First-principles data

AlGaGe2S6 (space group P312, no. 149) by r²SCAN+D3(BJ) => hole mass (harmonic mean over directions) 1.038 m_e, median energy of the optical transitions 5.828 eV, energy of mixing from AlGeS3 and GaGeS3 in the P-31m structure 0.826 meV/atom
PbInGaO4 (space group Imma, no. 74) by PBEsol => hole mass (harmonic mean over directions) 0.848 m_e
GaVO4 (space group Cmcm) by PBEsol => hole mass (harmonic mean over directions) 1.757 m_e, shear modulus (Hill average) 58.70 GPa, Young's modulus (Hill average) 148.1 GPa, Poisson's ratio (Hill average) 0.262, longitudinal speed of sound in a polycrystal 6.396 km/s
LaAt3 (space group Cmcm, no. 63), two-dimensional (2D) nanosheet, 2 layers by rVV10 => hole mass (harmonic mean over directions) 0.349 m_e
AlIn2GaPAs3 (space group Cm) by PBEsol (remark: doubtful: the gap is so narrow that the bands may be inverted) => hole mass (harmonic mean over directions) 0.092 m_e
W2S3Te (space group C2/m, no. 12), two-dimensional (2D) nanosheet, 2 layers by r²SCAN+D3(BJ) => hole mass (harmonic mean over directions) 0.735 m_e
Ba2SrCaO4 (space group P4/mmm) by r2SCAN (remark: doubtful) => hole mass (harmonic mean over directions) 0.879 m_e
CaZnTeO5 (space group C2/c, no. 15) by HISS+SOC (remark: doubtful) => hole mass (harmonic mean over directions) 1.867 m_e
Zn5In2Te4Se4 (space group C2) by PBEsol => hole mass (harmonic mean over directions) 0.359 m_e, energy of mixing from Zn5In2Se8 and Zn5In2Te8 in the I-4m2 structure 16.65 meV/atom
CuSO4 (copper sulfate) (space group P21/m, no. 11) by rVV10 (remark: not the ground state) => hole mass (harmonic mean over directions) 2.320 m_e, largest spin moment on one atom 0.601 μB; vs observed: CuSO4 (Pnma): ordered moment 0.83 μB (for Cu, 4.2 K)
AgZnAlTe3 (space group P1, no. 1) by PBEsol (remark: doubtful) => hole mass (harmonic mean over directions) 0.601 m_e
CuSe2Cl (space group P21/c, no. 14), two-dimensional (2D) nanosheet, 2 layers by r²SCAN+D3(BJ) => hole mass (harmonic mean over directions) 0.997 m_e